Computed values

Crystal  Space group  Case  Theory  Result
LaH3  Fm-3m  +1% uniaxial strain along [110]  MACE-MPA-0 (machine-learned potential)  strain energy 0.390 meV/atom; tension-positive uniaxial stress 1.161 GPa
ordered Cd0.5Zn0.5S  P3m1  +1.5% equibiaxial strain in (11-20)  MACE-MPA-0+D3(BJ) (machine-learned potential)  strain energy 3.235 meV/atom; mean in-plane normal stress in the tension-positive convention 1.561 GPa
ordered ZnS0.4Se0.4Te0.2  R3m  (0001) biaxial strain, ε_∥ = +1.6%, ε_⊥ = 0  PET-OMat-S (machine-learned potential)  strain energy 4.786 meV/atom; mean in-plane normal stress in the tension-positive convention 1.977 GPa
AsIn2N  R3m  uniaxial ε_[0001] = +2%, ε_⊥ = 0  MACE-MPA-0 (machine-learned potential)  strain energy 3.611 meV/atom; tension-positive uniaxial stress 2.575 GPa
ordered W0.5Mo0.5Se2  -  free-standing 2D crystal, biaxial strain ε_∥ = +3%  Stillinger-Weber (force field)  strain energy 24.41 meV/atom; average in-plane stress σ_2D (+ tensile, − compressive) 3.865 N/m
Al3C3Sc  P63/mmc  uniaxial ε_[0001] = +1%, ε_⊥ = 0  PBEsol  strain energy 1.035 meV/atom; tension-positive uniaxial stress 3.001 GPa
LiMg14BiO16  P4/mmm  -1% biaxial strain in the (001) plane  PET-OMat-S (machine-learned potential)  strain energy 1.817 meV/atom; mean in-plane normal stress in the tension-positive convention -2.911 GPa
ordered SnS0.2Te0.8  I4/mmm  +0.5% equibiaxial strain in (001)  PET-OMAD-S (machine-learned potential)  strain energy 0.544 meV/atom; mean in-plane normal stress in the tension-positive convention 0.595 GPa
BNi6Si2  P-62m  (10-10) biaxial strain, ε_∥ = +1.6%, ε_⊥ = 0  PET-OMAD-S (machine-learned potential)  strain energy 7.160 meV/atom; mean in-plane normal stress in the tension-positive convention 6.919 GPa
Al3As2P  I-4m2  ε_[100] = +2.25%, uniaxial  LDA  strain energy 3.729 meV/atom; tension-positive uniaxial stress 2.466 GPa
Ge3PdPt5  Amm2  [100], [001] shear strain component = +1.8%  PET-OMAD-S (machine-learned potential)  strain energy 1.002 meV/atom; shearing stress 1.183 GPa
BaSr2Sn3O6  C2  -2.4% biaxial strain in the (001) plane  PET-OMat-S (machine-learned potential)  strain energy 4.774 meV/atom; mean in-plane normal stress in the tension-positive convention -1.721 GPa